Simulation summary

compound, case, theory, remark, bond length F-Al [Å]
(0001) surface of AlN with three fluorine atoms for every four outermost aluminum atoms, "surface F atom (bonded to Al; 0.2 Å below the adsorbate-free surface's top heavy atom; one of 3 alike) beside intact adsorbed H2O, coverage 1.00 per nm²", r2SCAN+rVV10, the slab has an unscreened polarization field; a bond of the surface opens, 1.68